TASK run on HgMgTe2 (space group P-4m2, No. 115), neutral interstitial H (H_i), 32-atom supercell finished: theoretical widest gap in the density of states around E_F = 1.423 eV, theoretical gap between the highest occupied and lowest unoccupied levels = 0.000 eV